Simulation summary

According to DFT (PBEsol), Sc<sub>6</sub>O<sub>3</sub>N<sub>2</sub> (C2/m, #12) has a theoretical band gap of 0.00 eV.
According to hybrid DFT (HSE06), the neutral point defect Pt<sub>Sc</sub> in ScPt<sub>2</sub>Zn (I4/mmm, #139) (periodic cell with 32 atoms) has a density of states within about 0.4 eV of the Fermi energy of 0.217 states/eV per atom.
According to GAM, the (100) surface of Fe<sub>3</sub>Pt<sub>2</sub>Ni (C2/m, #12) (12.8 Å slab) has a vacuum work function of 4.75 eV.
At the DFT (PBEsol) level, Ta<sub>3</sub>VPt<sub>4</sub> (Fmm2, #42) shows a formation enthalpy of -0.63 eV atom⁻¹.
According to DFT (r2SCAN), the (001) surface of Ca<sub>5</sub>Se<sub>4</sub>Te (I4/m, #87) (11.9 Å slab) has an ionization potential of 4.98 eV.
At the DFT (PBEsol) level, the (001) surface of SrTeO4 (C2/c) (8.2 Å film) shows a theoretical band gap of 1.25 eV.
At the DFT (PBEsol) level, the (10-10) surface of CaY<sub>3</sub> (P6<sub>3</sub>/mmc, #194) (12.6 Å slab) shows a vacuum work function of 3.21 eV.
At the DFT (r2SCAN) level, Pd<sub>6</sub>Au<sub>5</sub>Al (Immm, #71) shows a unit cell dimension a of 4.330 angstrom, a cell length b of 6.893 angstrom, a c of 12.80 angstrom, a mass per unit volume of 14.35 g/cm3, an average nearest-neighbor distance of 2.660 angstrom and a shortest interatomic distance of 2.571 angstrom.
At the optPBE-vdW level, Ga substituting for Hg in HgPo (P3121) (1 in 12) (remark: doubtful: it includes the strain energy of another functional's geometry) shows a substitution energy of -0.02 eV.
At the Stillinger-Weber (force field) level, CdHg2Zn3Te6 (P31m) shows an isotropic shear modulus μ (Hill approximation) of 18.16 GPa, a Young's modulus E in the Hill approximation of 48.41 GPa, a highest Γ-point phonon frequency of the simulation cell of 265.7 cm⁻¹, an energy relative to the composition-weighted average of CdZnTe<sub>2</sub> and HgZnTe<sub>2</sub> in their P3m1 forms of -0.031 meV atom⁻¹, a ν (Hill average) of 0.333 and a polycrystalline longitudinal sound velocity of 3.312 km/s.
According to DFT (r2SCAN), Ca<sub>2</sub>Co<sub>4</sub>Ga<sub>5</sub>Ge (P1, #1) (two solute atoms far from each other) has a d<sub>min</sub>(Ge–Ge) of 4.092 angstrom.
According to r2SCAN-L, the neutral point defect v<sub>S</sub> (site 2 of 2) in Sc<sub>4</sub>SeS<sub>3</sub> (P6<sub>3</sub>/mmc, #194) (periodic cell with 48 atoms) has a density of states within about 0.4 eV of the Fermi energy of 0.520 states/eV per atom.
According to PET-OMat-S (machine-learned potential), Hf<sub>5</sub>NbC<sub>3</sub> (P31m, #157) has a bulk modulus K of 145 GPa.
At the PBEsol+U level, the (110) surface of GdCu2In (Fm-3m) (9.3 Å film) shows a density of states within about 0.2 eV of the Fermi energy of 0.600 states/eV per atom, a spin polarisation near the Fermi level of 1.94 % and a largest local magnetic moment (spin contribution) of 6.974 μ_B.
According to TPSS, S substituting for Se (next to 3 Sb) in Sn2Sb2Se5 (P-3m1) (2.86% S) has a theoretical HOMO-LUMO energy gap ΔE<sub>HL</sub> of 0.160 eV.
At the rMGGAC level, monoclinic Re1 S5 Se1 Ta2 (Cm) shows a density of states within about 0.2 eV of the Fermi energy of 0.367 states/eV per atom.
According to hybrid DFT (HSE06), the (111) surface of L12 TiAl3 (Pm-3m) (11.4 Å film) has a vacuum work function of 4.40 eV.
At the MS2 level, the neutral point defect Ta<sub>Ti</sub> in Ti<sub>2</sub>TaSi<sub>6</sub> (C222, #21) (periodic cell with 36 atoms) shows a density of states within about 0.4 eV of the Fermi energy of 0.278 states/eV per atom.
According to WC, Pd<sub>3</sub>S (Cmcm, #63) has a density of states within about 0.4 eV of the Fermi energy of 0.566 states/eV per atom.
According to rev-vdW-DF2, BaSc<sub>4</sub>Al<sub>5</sub> (P4/mmm, #123) has a density of states within about 0.2 eV of the Fermi energy of 0.563 states/eV per atom.
At the DFT (PBEsol) level, Zr<sub>4</sub>CN (I4<sub>1</sub>md, #109) (remark: without LO-TO splitting) shows an ω<sub>max</sub>(Γ) of 605 cm⁻¹.
According to hybrid DFT (HSE06), the (001) surface of YbNi4P2 (P42/mnm) (7.1 Å film) has a density of states within about 0.2 eV of the Fermi energy of 0.617 states/eV per atom.
At the CAM-B3LYP level, the point defect Cd<sub>Hg</sub> (site 2 of 2) in BeHg<sub>3</sub>Te<sub>4</sub> (I-42m, #121) (on 1 of 12 sublattice sites) shows a theoretical widest band gap in the vicinity of the Fermi level of 3.143 eV and a theoretical HOMO-LUMO energy gap ΔE<sub>HL</sub> of 3.143 eV.
According to DFT (r2SCAN), the neutral point defect Ag<sub>La</sub> (next to 3 Ag and 4 Ni) in La<sub>2</sub>NiAg (P2<sub>1</sub>/m, #11) (32-atom simulation cell, with respect to the elemental phases) has a defect formation energy of 0.99 eV.